DFT results

r2SCAN predicts that Zn2Ta3O8 (space group C2/m, monoclinic) has a mean distance d_avg of the 6 nearest atoms from the Zn site of 2.256 Å.
HSE06 gives Sr3Zn3SeTeS4 (space group C2, monoclinic) a mean distance d_avg of the 6 nearest atoms from the Zn site of 2.836 Å.
HSE06 gives KZnSbBr2Cl4 (space group C2, monoclinic) a mean distance d_avg of the 6 nearest atoms from the Zn site of 2.538 Å.
PBEsol predicts that SrZn2PbTe4 (space group P2/m, monoclinic) has a mean distance d_avg of the 6 nearest atoms from the Zn site of 2.888 Å.
rev-vdW-DF2 predicts that ZnV2S6 (space group C2/m, monoclinic) has a mean distance d_avg of the 6 nearest atoms from the Zn site of 2.488 Å.
r2SCAN gives SnZn5SeTe5 (space group Cm) a mean distance d_avg of the 6 nearest atoms from the Zn site of 2.918 Å.
r2SCAN predicts that Sn4PbZnSe6 (space group C2/m, monoclinic) has a mean distance d_avg of the 6 nearest atoms from the Zn site of 2.753 Å.
r2SCAN predicts that ZnWO4 (zinc tungstate) (space group P2/c, monoclinic) has a mean distance d_avg of the 6 nearest atoms from the Zn site of 2.104 Å.
PBEsol gives Zn6STe5 (space group C2/m, monoclinic) a mean distance d_avg of the 6 nearest atoms from the Zn site of 2.803 Å.
HSE06 gives Cd3Zn3S4Se2 (space group C2/m, monoclinic) a mean distance d_avg of the 6 nearest atoms from the Zn site of 2.661 Å.
PBEsol predicts that ZnSnS (space group P21/m, monoclinic) has a mean distance d_avg of the 6 nearest atoms from the Zn site of 2.773 Å.
PBEsol predicts that BaSr2ZnTe4 (space group P2/m) has a mean distance d_avg of the 6 nearest atoms from the Zn site of 3.122 Å.
r2SCAN predicts that ordered PbZn1.5Hg0.5Te3 (space group C2/m, monoclinic) has a mean distance d_avg of the 6 nearest atoms from the Zn site of 2.900 Å.